Computed values

Crystal & System & Method & Remark & Thickness below which it is more stable than the monoclinic (P21/c) phase (at that phase's density) [nm] \\
\hline
a free film of polar orthorhombic (Pmn21) HfO2 & bare, from bulk and surface energies alone & r2SCAN on r2SCAN+rVV10 geometries & the same calculation in r2SCAN+rVV10 missed its lab check; rough under about 2 nm & 0.92 \\